Computed values

At the r2SCAN+D4 level, BPO<sub>4</sub>NH<sub>3</sub> (10-11) (space group P3) (remark: may be polar) shows an E<sub>surf</sub> of 1.06 J m-2.